DFT results

When Ga3 In2 P5 (R3m) is calculated with PET-OMat-S (machine-learned potential), the Hill shear modulus is 38.88 GPa, the Hill-averaged Young's modulus is 97.61 GPa, the C11 is 122.0 GPa, the C12 is 39.01 GPa, the C13 is 33.60 GPa and the C33 is 142.2 GPa.